## SrPdCuGe₂ in I4̄m2
PBEsol results
wavenumber of the lowest-lying optical phonon at the Brillouin zone centre (negative if imaginary): 41.39 cm⁻¹

## Ru₂AgCu₃ in Amm2
r2SCAN results
wavenumber of the lowest-lying optical phonon at the Brillouin zone centre (negative if imaginary): 54.91 cm⁻¹

## In3AsS3 in Cm
PET-OMat-S (machine-learned potential) results
wavenumber of the lowest-lying optical phonon at the Brillouin zone centre (negative if imaginary): 29.38 cm⁻¹

## PtAuAg₂ in C2/m
PET-MAD-S 1.6 (machine-learned potential) results
wavenumber of the lowest-lying optical phonon at the Brillouin zone centre (negative if imaginary): 60.73 cm⁻¹

## Ba2Rh in P-3m1
PBEsol results
remark: doubtful: two programs disagree under PBEsol
wavenumber of the lowest-lying optical phonon at the Brillouin zone centre (negative if imaginary): 63.65 cm⁻¹

## BaNbRhO₆ in P312
SevenNet-0 (machine-learned potential) results
wavenumber of the lowest-lying optical phonon at the Brillouin zone centre (negative if imaginary): 66.71 cm⁻¹

## InSn₃ in I4/mmm
PET-MAD-S 1.6 (machine-learned potential) results
remark: doubtful: it relaxed to a cell whose proportions differ from the given one's by over 8%
wavenumber of the lowest-lying optical phonon at the Brillouin zone centre (negative if imaginary): 43.20 cm⁻¹

## RbKSc2As2O in I4mm
PBEsol results
wavenumber of the lowest-lying optical phonon at the Brillouin zone centre (negative if imaginary): 80.48 cm⁻¹

## Zr₄N₅ in C2/m
PBEsol results
wavenumber of the lowest-lying optical phonon at the Brillouin zone centre (negative if imaginary): 128.7 cm⁻¹

## Y₃PdZn₃Si₂ in P6̄2m
PBEsol results
wavenumber of the lowest-lying optical phonon at the Brillouin zone centre (negative if imaginary): 111.0 cm⁻¹

## KTl₂Br₃ in Immm
PBEsol results
wavenumber of the lowest-lying optical phonon at the Brillouin zone centre (negative if imaginary): 26.77 cm⁻¹

## Na3H2I in Immm
MACE-MPA-0 (machine-learned potential) results
wavenumber of the lowest-lying optical phonon at the Brillouin zone centre (negative if imaginary): 57.89 cm⁻¹